Simulation summary

Crystal  Space group  System  Theory  Remark  Result
orthorhombic MnFe₂Pb₃  No. 65  -  BEEF-vdW  -  N(E) within ~0.2 eV of EF 0.767 states/eV per atom; spin polarization near the Fermi level -28.31 %; largest local spin magnetic moment μ_spin 3.316 Bohr magnetons
Ta5WRu4  P4/mmm  -  HSEsol  -  N(E) within ~0.2 eV of EF 0.721 states/eV per atom
rhombohedral Al₅NAs₂Bi₂  No. 160  on the lattice of Al5NAs2Sb2  DFT-PBEsol  -  N(E) within ~0.2 eV of EF 0.212 states/eV per atom
UNi2Ge2  I4/mmm  -  DFT-r2SCAN  not the ground state  N(E) within ~0.2 eV of EF 1.186 states/eV per atom; spin polarization near the Fermi level 0.10 %; largest local spin magnetic moment μ_spin 2.372 Bohr magnetons